compound	case	functional	remark	shift of the vacuum level by the adsorbate (relative to the adsorbate-free surface) [eV]
clean β-Si3N4(10-10) slab	intact adsorbed SiCl4, adsorbate coverage of 0.76 per nm²	r2SCAN on r2SCAN+rVV10 geometries	at best metastable, as a reacted form is lower	-0.88
hydroxylated (-111) face of monoclinic-phase ZrO2 bearing 4.5 bridging OH groups per square nanometer	intact adsorbed XeF2, adsorbate coverage of 0.75 per nm²	r2SCAN on r2SCAN+rVV10 geometries	at best metastable, as a reacted form is lower	-0.14
bare amorphous Al2O3	intact adsorbed GaMe3, coverage 0.90 per nm²	r2SCAN on r2SCAN+rVV10 geometries	one small patch, and a learned potential made the glass; partly dissociated, with a bond stretched by over 18%; at best metastable, as a reacted form is lower	-0.69
bare Ge(100) p(2×2) surface with tilted dimers	intact adsorbed Si(OEt)4, adsorbate coverage of 0.78 per nm²	r2SCAN on r2SCAN+rVV10 geometries	-	-0.81
α-cristobalite SiO2(101) with 2.4 OSiMe3 and 2.4 OH per nm²	intact adsorbed ClF3, coverage 0.61 per nm²	r2SCAN on r2SCAN+rVV10 geometries	one of several forms of this termination; at best metastable, as a reacted form is lower	0.18
OH-terminated β-Ga2O3(010) with 5.8 terminal and 5.8 bridging hydroxyls per nm²	adsorbed product of the step O-H* + O-Sn(NMe2)3* → (O)2Sn(NMe2)2* + HNMe2 (earlier: Sn(NMe2)4 binds at O-H and loses NMe2 as HNMe2), adsorbate coverage of 0.73 per nm²	r2SCAN on r2SCAN+rVV10 geometries	the product may have lower forms	0.16
(0001) surface of AlN with three fluorine atoms for every four outermost aluminum atoms	reacted ZnEt2 (split into C2H5Zn (on F) and C2H5 (on Al)), adsorbate coverage of 1.00 per nm²	r2SCAN on r2SCAN+rVV10 geometries	the slab has an unscreened polarization field; other products may be lower	0.45
amorphous HfO2 with 6.7 F per nm²	intact adsorbed XeF2, coverage 0.84 per nm²	r2SCAN on r2SCAN+rVV10 geometries	one small patch, and a learned potential made the glass; the surface is metastable, as it has a lower form; at best metastable, as a reacted form is lower	-0.62
hydroxylated anatase TiO2(001) at a terminal OH coverage of 4.7 nm⁻²	intact adsorbed AlMe2Cl, adsorbate coverage of 0.78 per nm²	r2SCAN on r2SCAN+rVV10 geometries	the real surface's full reconstruction is left out; at best metastable, as a reacted form is lower	0.36
Si(111):Cl with a single Cl on every topmost Si atom	reacted CF2 (turned into CClF2 (with Cl from the slab, on Si)), adsorbate coverage of 0.87 per nm²	r2SCAN on r2SCAN+rVV10 geometries	other products may be lower	0.04
H-terminated diamond(111) surface, one H atom per outermost C atom	reacted atomic O (turned into OH (with H from the slab, on C)), adsorbate coverage of 1.14 per nm²	r2SCAN on r2SCAN+rVV10 geometries	other products may be lower	0.14
bare zinc-blende ZnS(110)	intact adsorbed pyridine, adsorbate coverage of 0.82 per nm²	r2SCAN on r2SCAN+rVV10 geometries	-	-1.15
hydroxylated hexagonal La2O3(0001), with 10.0 OH per nm²	reacted B2H6 (rearranged), coverage 0.83 per nm²	r2SCAN on r2SCAN+rVV10 geometries	one of several forms of this termination; the surface is metastable, as it has a lower form; other products may be lower	0.94